First-principles data

Task: estimate the DFT (PBE) result for LaAl2Ga2 (space group P-3m1, #164).
Answer: ρ × λ parallel to the c axis 15.17 10⁻¹⁶ Ω m²

Q: What does DFT (PBE) give for Ru2RhAl3 (space group P-3m1, #164)?
A: The ρ × λ parallel to the c axis is 10.03 10⁻¹⁶ Ω m².

Q: What does DFT (PBE) give for HfWVC3 (space group P3m1)?
A: The ρ × λ parallel to the c axis is 15.36 10⁻¹⁶ Ω m².

Task: estimate the vdW-DF-C09 result for HfTe2 (space group P-3m1, #164).
Answer: ρ × λ parallel to the c axis 74.03 10⁻¹⁶ Ω m²

Q: What does DFT (PBE) give for YAg2P2 (space group I4/mmm, #139)?
A: The ρ × λ parallel to the c axis is 8.140 10⁻¹⁶ Ω m².

Q: What does DFT (PBE) give for RuNiAl3 (space group I4mm)?
A: The ρ × λ parallel to the c axis is 38.84 10⁻¹⁶ Ω m².

Task: estimate the DFT (PBEsol) result for CaAl2Ge2 (space group P-3m1, #164).
Answer: ρ × λ parallel to the c axis 99.45 10⁻¹⁶ Ω m²

Task: estimate the DFT (PBE) result for Hf2ZrCN2 (space group P3m1).
Answer: ρ × λ parallel to the c axis 11.22 10⁻¹⁶ Ω m²

Q: What does DFT (PBEsol) give for hcp Pb (space group P63/mmc, #194)?
A: The ρ × λ parallel to the c axis is 8.191 10⁻¹⁶ Ω m².

Task: estimate the DFT (PBE) result for TaMo2 (space group I4/mmm, #139) (at the lattice parameters of WMo2).
Answer: ρ × λ parallel to the c axis 9.397 10⁻¹⁶ Ω m²

Task: estimate the DFT (PBE) result for HfZr2CN2 (space group P3m1).
Answer: ρ × λ parallel to the c axis 9.919 10⁻¹⁶ Ω m²

Task: estimate the DFT (PBE) result for LuOs2Si2 (space group I4/mmm) (on the lattice of LaOs2Si2).
Answer: ρ × λ parallel to the c axis 10.05 10⁻¹⁶ Ω m²